Computed values

a single Co adatom on Cu(100) with Ag in a quarter of its top layer
functional: GGA-PBEsol
remark: not checked against measurements; the added element's arrangement is assumed
lowest hopping diffusion barrier: 0.783 eV
E_a (exchange mechanism, adatom with surface atom): 0.456 eV

isolated C adatom on Rh(100)
functional: RPBE
remark: the same calculation in r2SCAN+rVV10 missed its lab check on barriers
lowest hopping diffusion barrier: 1.332 eV